Calculated properties

Crystal, Space group, System, Functional, Remark, Result
Co5InAl4, #123, "(101)-oriented surface, 11.1 Å thick film", DFT-PBEsol, -, E_vac − E_F 4.05 eV
TaTiRu4Rh2Al4, #107, -, DFT-PBEsol, -, V/N 13.9 Å³/atom
SrH2S2, #164, "2D form, 4-layer stack", HSEsol, doubtful, average electron effective mass 0.64 m_e
HfZr2Se2Te4, #1, "Sb_Te (site 1 of 4), substituted fraction x = 1/16", r2SCAN+D3(BJ), -, mean density of states in a window of roughly ±0.4 eV centred on E_F 0.196 states/eV per atom
Ca2MgNi2, #71, "(100)-oriented surface, 10.3 Å thick film", WC, doubtful, mean density of states in a window of roughly ±0.2 eV centred on E_F 0.489 states/eV per atom
In4Bi3Sb, I4mm, -, DFT-r2SCAN, doubtful: it relaxed to a cell whose proportions differ from the given one's by over 8%, mean density of states in a window of roughly ±0.4 eV centred on E_F 0.319 states/eV per atom; excess enthalpy over a mechanical mixture of P4/nmm InBi and P4/nmm InSb 1.168 meV atom⁻¹
Sb3Se4, R-3m, -, rVV10, -, formation enthalpy -0.18 eV per atom
HfZr3P4, #156, "V_P^{×} (site 4 of 4), 32 atoms/cell", AM05, -, mean density of states in a window of roughly ±0.4 eV centred on E_F 0.409 states/eV per atom